First-principles data

Task: estimate the RPBE result for ThSi [Pnma, #62] (remark: +1.64 eV on another face).
Answer: RPBE adsorption energy difference E_ads(H) − E_ads(Cl) 1.99 eV

Q: What does RPBE give for Zr2Si [I4/mcm] (remark: +1.72 eV and +1.54 eV on other faces)?
A: The RPBE adsorption energy difference E_ads(H) − E_ads(Cl) is 1.29 eV.